First-principles data

Ga7AlTeSe7 (space group No. 156) / HSE06+D3(BJ) / calculated largest energy gap near the Fermi level: 1.470 eV / calculated ε(lowest unoccupied) − ε(highest occupied): 1.470 eV
KTaO3 (potassium tantalum oxide) (space group No. 15) / r2SCANh / calculated largest energy gap near the Fermi level: 4.735 eV / calculated ε(lowest unoccupied) − ε(highest occupied): 4.735 eV; vs experiment: KTaO3 (perovskite, Pm-3m): band gap = 3.5 eV (approximate)
Mo4S7Te (space group No. 156) / HSE06+D3(BJ) / calculated largest energy gap near the Fermi level: 0.467 eV / calculated ε(lowest unoccupied) − ε(highest occupied): 0.467 eV
CdHg5STe5 (space group Cm), neutral Hg vacancy (site 4 of 5), 36-atom cell / HSE (remark: doubtful: the run may have ended in a false, metastable or unconverged electronic or spin state) / calculated largest energy gap near the Fermi level: 0.337 eV / calculated ε(lowest unoccupied) − ε(highest occupied): 0.000 eV
In2GaAlSb4 (indium gallium aluminum antimonide) (space group No. 115), Si(Ga) center, 1 of 4 replaced / r2SCAN+D4 / calculated largest energy gap near the Fermi level: 0.286 eV / calculated ε(lowest unoccupied) − ε(highest occupied): 0.000 eV
LiNbO3-type ZnTiO3 (space group No. 161), Ce(Ti) center, 1 of 8 replaced / HSE / calculated largest energy gap near the Fermi level: 4.242 eV / calculated ε(lowest unoccupied) − ε(highest occupied): 4.242 eV; vs experiment: undoped ZnTiO3 (R-3): band gap = 3.1 eV
FrCuCl3 (francium copper chloride) (space group No. 15), O(Cl) center (5-fold site), 1 of 18 replaced / r2SCAN+rVV10 / calculated largest energy gap near the Fermi level: 3.107 eV / calculated ε(lowest unoccupied) − ε(highest occupied): 0.747 eV
Cs5AuO2Se (space group No. 123), Se(Au)^{0} center, supercell size: 36 atoms / GGA-PBEsol / calculated largest energy gap near the Fermi level: 1.320 eV